1. monoclinic Cs3F6N3O9Sb2 (C2/c): DFT-r2SCAN bulk over shear modulus 2.39, longitudinal sound speed 2.53 km/s, transverse sound speed 1.31 km/s, mean sound speed 1.47 km/s, Debye temperature 166 K, minimum lattice thermal conductivity 0.42 W/(m K)
2. tetragonal BaCoGaMg2 (P4/mmm): DFT-r2SCAN permittivity at 633 nm (ε1) 6.5, permittivity at 633 nm (ε2) 18
3. tetragonal GaI5K2 (I4mm): r²SCAN+rVV10 energy above hull 130 meV/atom, cohesive energy 2.54 eV/atom, density 3.78 g/cm³, formation energy with spin-orbit coupling -1.016 eV/atom
4. orthorhombic LiO4PdRh (Imma): DFT-r2SCAN mean electron effective mass 0.70 m_e